r2SCAN+DMFT at 600 K with a fixed double counting predicts that Ni$_{5}$Pt$_{2}$ in C2/m has a magnetic-ion character at the poorer band edge in DMFT, set to 0 if gapless or if a wide band determines the gap of 0.00 %. r²SCAN gives Ti$_{4}$TaC$_{4}$ in C2/m a rigidity modulus of 165 GPa and a modulus of elasticity of 398 GPa. r2SCAN+rVV10 predicts that zinc-blende GeSi has a rigidity modulus of 64 GPa and a modulus of elasticity of 154 GPa. r2SCAN+rVV10 predicts that Rb$_{2}$K$_{2}$OBr$_{2}$ in I4/mmm has a magnetic moment of 0.00 μ_B/atom. r²SCAN predicts that Li$_{2}$HfTeO$_{6}$ in R3 has a ΔE$_{f}$ of -2.33 eV/atom. r2SCAN+rVV10 gives HgGa$_{4}$As$_{4}$Se in R3m a bulk modulus B$_{0}$ of 70 GPa. r²SCAN predicts that a (210)-oriented TiPtSi surface in Pnma has an E$_{vac}$ − E$_{F}$ of 4.63 eV. HSE06 gives CaAlSiH in P3m1 a calculated direct band gap of 1.69 eV. r2SCAN+U predicts that tetravanadium heptoxide (V$_{4}$O$_{7}$) in P-1 has a rigidity modulus of 92.3 GPa and a modulus of elasticity of 243 GPa. r²SCAN predicts that Ag2In2Te3S in C2 has a crystal density of 5.69 g/cm^3, a ΔE vs. competing phases of 16 meV per atom and a cohesive energy of 2.94 eV/atom. r²SCAN gives Rb$_{2}$AlH$_{5}$ in P4/mmm a calculated band gap volume deformation potential of -0.97 eV, a pressure coefficient of the energy gap (dE_g/dp) of 48.3 meV per GPa and a calculated dE_g^dir/d ln V of -1.25 eV. r²SCAN predicts that a (110)-oriented Ti$_{3}$Zn$_{2}$ surface in I4/mmm has an E$_{vac}$ − E$_{F}$ of 3.91 eV.